DFT results

With SevenNet-l3i5 (machine-learned potential), we obtain for ordered Si0.5Sn0.5 (space group Pm-3m) a structural energy difference relative to the Pmma form of 315.1 meV/atom. With PW91, we obtain for zinc-blende Si0.5Ge0.5 (space group F-43m) (remark: doubtful: it includes the strain energy of another functional's geometry) a structural energy difference relative to the Pmma form of 21.28 meV/atom.